BaPbO2 (Pma2), uniaxial [100] strain of +3%, laterally clamped
functional: HSE06@PBE
calculated energy band gap: 2.5 eV

Ti2NbN3 (Pmmm), +2.25% shear strain between [001] and [010]
functional: GGA-PBEsol
calculated energy band gap: 0.0 eV

NiAl4 (C2/m)
functional: GGA-PBE
calculated energy band gap: 0.0 eV

InB2P3 (Cmcm)
functional: rev-vdW-DF2
calculated energy band gap: 0.0 eV